First-principles data

[DFT-PBE] PdNi3Ge2Si2 (space group Pm), +2% biaxial strain in the (001) plane: atomic volume = 14.0 Å^3/atom
[MACE-MPA-0 (machine-learned potential)] CdZnTi2O6 (space group R3, No. 146), biaxial ε∥ = -0.5%, (0001) plane: atomic volume = 11.4 Å^3/atom
[PET-OMat-S (machine-learned potential)] CuGaSi (space group F-43m, No. 216): atomic volume = 16.2 Å^3/atom
[r²SCAN+SOC] LaIn3 (space group Pm-3m, No. 221): atomic volume = 27.1 Å^3/atom
[SevenNet-l3i5 (machine-learned potential)] FeCoNi2 (space group R-3m, No. 166), biaxial ε∥ = -0.5%, (0001) plane: atomic volume = 10.8 Å^3/atom
[PET-MAD-S 1.6 (machine-learned potential)] Na2VNO6 (space group R32): atomic volume = 13.4 Å^3/atom
[DFT-PBE] SnGe7 (space group R3), +2.4% biaxial strain in the (0001) plane: atomic volume = 23.8 Å^3/atom
[DFT-r2SCAN] YPaO4 (space group I4_1/amd, No. 141), biaxial ε∥ = +3%, (001) plane: atomic volume = 13.4 Å^3/atom